DFT results

Formula	Space group	Case	Method	Remark	Surface energy σ [J/m2]
(01-12) Ca3GeO surface	R-3m, #166	-	r2SCAN meta-GGA	-	1.0
(110) Sc2Ba6Te3O18 surface	Immm, #71	-	r2SCAN meta-GGA	-	1.0
NdYB2N4	R32	(01-12) surface	r2SCAN meta-GGA	-	1.4
(201) Zn2GaO5B surface	Pbam, #55	-	r2SCAN meta-GGA	-	0.9
(121) orthorhombic lanthanum yttriate surface	Pnma, #62	-	r2SCAN meta-GGA	-	1.1
CaMo2O7	P21	(100) surface	r2SCAN meta-GGA	-	0.1
magnesium orthovanadate (Mg3V2O8)	Cmce, #64	(110) surface	r2SCAN meta-GGA	-	1.0
HgSiS3	Pnma	(011) surface	r2SCAN meta-GGA	may be polar	0.6